Simulation summary

Within HISS, Co1 Cu10 Ni3 in C2 (remark: doubtful: it includes the strain energy of another functional's geometry) is found to have a ΔE_mix vs. Immm Co2Cu5 and Immm Ni2Cu5 of -12.02 meV per atom.